DFT results

Compound  Space group  Case  Theory  Remark  Result
IrSbTe  P213  (001) surface, 6.4 Å film  TASK  -  electron affinity (EA) 4.11 eV
Pt₃SeS₅  #8  2D slab, 2 ML  rVV10  doubtful  mh* (harmonic average over directions) 0.647 mₑ
TaWMo₅  #107  neutral Mo_Ta center, supercell of 35 atoms  DFT-r2SCAN  -  mean radial shift ⟨Δr⟩ of the defect's first neighbours (negative if inward) -0.021 Å; maximum host-atom displacement 0.022 Å
lithium hexafluorozirconate (Li₂ZrF₆)  #162  (101̄1)-oriented surface, 12.6 Å thick film  r²SCAN+SOC  -  valence band maximum below the vacuum level 10.25 eV
Bi₂Si₃O₉  #176  Be_Bi center, site fraction 1/4  AK13  doubtful: a missing or small moment may come from starting with too little spin, or none  calculated energy gap between occupied and unoccupied states 0.000 eV
SrAgAuSnS₄  #5  -  DFT-HSE06  -  average electron effective mass 0.35 mₑ
MgCd₃Te₄(010) slab  #8  6.9 Å thick film  DFT-r2SCAN  -  electron affinity (EA) 3.35 eV
Ta₂W₂VC₅  #139  -  DFT-r2SCAN  -  density of states N(E) averaged over approximately EF ± 0.4 eV 0.461 states/eV per atom
ZrPtSe₄  #12  I_Se center (next to 3 Pt), site fraction 1/24  r²SCAN+D3(BJ)  -  substitution energy E_sub 0.73 eV
Pd₃Bi₃Sb  #148  As_Bi center, site fraction 1/12  DFT-HSE06  doubtful: it includes the strain energy of another functional's geometry  substitution energy E_sub 0.34 eV
Ir₃InAl₂(110) slab  #123  10.5 Å thick film  DFT-HSE06  doubtful: it includes the strain energy of another functional's geometry  E_surf 2.12 J/m^2
CuAu-ordered copper indium sulfide  -  Ti_In center, site fraction 1/8  B3LYP  -  calculated energy gap between occupied and unoccupied states 1.593 eV; net spin magnetic moment per cell 1 μ_B; highest spin moment of any atom 0.812 μ_B
Y3TiO6  R3  -  MACE-MPA-0 (machine-learned potential)  -  S-wave velocity of the polycrystalline material 3.333 km/s; Debye temperature ΘD from the average sound velocity 465.2 K
CrPd₈(100) slab  #139  12.3 Å thick film  DFT-r2SCAN  not the ground state  magnetic moment per atom 0.24 μ_B/atom
Cs2Cd2SnTe4  C2/m  (010) surface, 7.0 Å film  DFT-HSE06  -  calculated direct band gap 1.380 eV
ScSbTe₃  #62  -  PET-OMat-S (machine-learned potential)  -  G_VRH 11.99 GPa; E_Hill 30.06 GPa; Poisson's ratio (Hill) 0.254; aggregate compressional wave velocity VP 2.592 km/s; S-wave velocity of the polycrystalline material 1.488 km/s; Debye temperature ΘD from the average sound velocity 152.3 K
MgS  P63mc  (10-10) surface, 6.9 Å film  HSE06@PBE  -  calculated E_gap 3.83 eV
MnSbO4  P2/c  -  DFT-r2SCAN  -  magnetic moment per atom 0.67 μ_B/atom
Li₁₂Bi₃Sb  #44  -  DFT-PBEsol  -  atomic volume 20.2 Å3/atom
SrMg2InGe  I4mm  (100) surface, 6.8 Å film  MVS  -  electron work function 3.45 eV
V₅GaAl₂  #139  -  r²SCAN+SOC  doubtful: it includes the strain energy of another functional's geometry  formation enthalpy -0.23 eV per atom
Ba₄SrTe₅  #166  neutral Sr_Ba center (site 2 of 2), supercell of 30 atoms  DFT-HSE06  -  calculated width of the largest electronic gap close to EF 2.357 eV; calculated energy gap between occupied and unoccupied states 2.357 eV
Cu2GeTe3  Cm  Zn substituting for Ge, 1 in 5  DFT-HSE06  doubtful: it includes the strain energy of another functional's geometry  substitution energy E_sub -0.44 eV
Cu₅In  #65  -  DFT-PBEsol  -  density of states N(E) averaged over approximately EF ± 0.4 eV 0.309 states/eV per atom
Cs₂TlCl₅(100) slab  #107  11.6 Å thick film  DFT-HSE06  -  calculated direct band gap 3.628 eV
Fe₃Ge  #225  Pt_Fe center (next to 8 Fe), 16.7% Pt-doped  DFT (LDA)  -  density of states N(E) averaged over approximately EF ± 0.4 eV 0.882 states/eV per atom; spin polarization near the Fermi level -31.63 %; net spin magnetic moment per cell 10.93 μ_B; highest spin moment of any atom 2.304 μ_B
La3GeN  P4/mbm  -  PET-OMat-S (machine-learned potential)  without LO-TO splitting  top zone-centre optical mode 365 cm⁻¹
AcHBrI  R3m  Cl substituting for Br, 1 in 7  rev-vdW-DF2  -  lattice parameter a 4.316 Å; lattice parameter c 22.13 Å; mean dopant–neighbour distance over the 6 closest atoms 3.047 Å; atomic volume change ΔΩ/Ω0 -0.633 %
TaVO5  Pnma  -  DD-r²SCANH  -  calculated width of the largest electronic gap close to EF 4.396 eV; calculated energy gap between occupied and unoccupied states 4.396 eV
VW2Si6  C222  -  r²SCAN+SOC  -  density of states N(E) averaged over approximately EF ± 0.2 eV 0.262 states/eV per atom
Si2CGe  Pmc21  neutral Si vacancy (site 3 of 4), 32-atom cell  DFT-HSE06  -  density of states N(E) averaged over approximately EF ± 0.4 eV 0.095 states/eV per atom
Ta₃B₂  #127  -  SCAN  -  density of states N(E) averaged over approximately EF ± 0.4 eV 0.271 states/eV per atom